According to DFT (r2SCAN), the (010) surface of Pd5Se4 [P21/c] (9.2 Å film) has a surface energy σ of 0.86 J m-2.
At the DFT (r2SCAN) level, a Ca2PdH4(100) slab [I4/mmm, no. 139] (film thickness 5.3 Å) shows a surface energy σ of 1.05 J m-2.
According to DFT-PBEsol, a Ca2CoTeO6(010) slab [P2_1/c, no. 14] (film thickness 11.2 Å) has a surface energy σ of 0.92 J m-2.
At the PET-OMat-S (machine-learned potential) level, a CoPtNi2(100) slab [I4/mmm, no. 139] (film thickness 9.0 Å) shows a surface energy σ of 2.23 J m-2.
At the SevenNet-0 (machine-learned potential) level, the (11-20) surface of CaAg2S2 [P-3m1] (10.3 Å film) shows a surface energy σ of 0.52 J m-2.
According to PET-MAD-S 1.6 (machine-learned potential), a CaPb2Te3(11-20) slab [P-3m1, no. 164] (film thickness 11.3 Å) has a surface energy σ of 0.49 J m-2.
At the hybrid DFT (HSE06) level, the (110) surface of Pb4SnS5 [I4/m] (19.7 Å film) shows a surface energy σ of 0.20 J m-2.
According to MACE-MPA-0 (machine-learned potential), a ScAlO3(010) slab [P2_1/m, no. 11] (film thickness 9.7 Å) has a surface energy σ of 1.44 J m-2.
According to vdW-DF3-opt2, a Ti2CoCu(110) slab [Fm-3m, no. 225] (film thickness 8.4 Å) (remark: doubtful: it includes the strain energy of another functional's geometry) has a surface energy σ of 1.89 J m-2.
According to r²SCAN+D4, a NaHg(001) slab [Cmcm, no. 63] (film thickness 10.3 Å) (remark: doubtful: it includes the strain energy of another functional's geometry) has a surface energy σ of 0.37 J m-2.
According to PET-MAD-S 1.6 (machine-learned potential), a TlAlPo2(101) slab [I4/mcm, no. 140] (film thickness 10.7 Å) has a surface energy σ of 0.35 J m-2.
According to DFT (r2SCAN), the (100) surface of La6ZnIn [I4/mmm] (5.3 Å film) has a surface energy σ of 0.71 J m-2.
At the r²SCAN+rVV10 level, a NiSi(100) slab [Pmmn, no. 59] (film thickness 8.8 Å) (remark: doubtful: it includes the strain energy of another functional's geometry) shows a surface energy σ of 1.90 J m-2.
At the SevenNet-l3i5 (machine-learned potential) level, a Li2CaAg2P2(11-20) slab [R-3m, no. 166] (film thickness 10.6 Å) shows a surface energy σ of 0.74 J m-2.
According to r²SCAN+SOC, the (0001) surface of TaW2Mo2 [R-3m] (13.7 Å film) has a surface energy σ of 3.28 J m-2.
At the DFT (r2SCAN) level, a Tl2CdGeS4(001) slab [I-42m, no. 121] (film thickness 9.7 Å) shows a surface energy σ of 0.86 J m-2.